DFT results

Ba-La-Mg compound Ba10LaMg (I4/mmm) by hybrid DFT (HSE06) (remark: doubtful: it relaxed to a cell whose proportions differ from the given one's by over 8%) -> computed bandgap energy 0.00 eV
Pt3Se4S4 (R3) by MACE-MPA-0 (machine-learned potential) -> volume 19.7 A^3/atom